DFT results

Compound  Theory  Result
Σ11(113) grain boundary in molybdenum with carbon occupying interstitial position 1  LDA (Quantum ESPRESSO, on a learned potential's structure)  ΔE_seg per defect -2.78 eV; EGB 0.64 J m-2
Cu Σ5(310) GB + O_i (site 1) + O_i (site 2)  PET-MAD (a learned potential)  ΔE_seg per defect -1.19 eV; EGB -0.949 J m-2; GB expansion eGB 1.10 angstrom
Σ17(410) grain boundary in Mo with O in hole 3 and C for its roomy atom and O for its tight atom  PET-MAD (a learned potential)  ΔE_seg per defect -1.44 eV; GB expansion eGB 1.06 angstrom
a Σ3(111) grain boundary in Cu with O in hole 1 and its roomy atom taken out and S for its tight atom, in a 4-fold cell  r²SCAN (our DFT code, on a learned potential's structure, mesh ang: 32)  ΔE_seg per defect -0.687 eV; EGB -0.625 J m-2